Crystal & Case & Theory & Remark & Isotropic ²⁵Mg hyperfine coupling a [MHz] & Axial ²⁵Mg hyperfine coupling b (A∥ = a + 2b) [MHz] \\
\hline
MgO (magnesium oxide) & Ga–Ga complex ($\mathrm{Ga_{Mg}}$–$\mathrm{Ga_{Mg}}$), charge +1, spin 1/2, about C2v symmetry, nucleus: Mg with 6 O at 2.05 to 2.13 Å, 4.32 Å from the atom with the most spin, mean of 2 alike & PBEsol on HSE06 geometries & this charge is never the stable one; the isotropic part lacks core polarization & -8.27 & -0.24 \\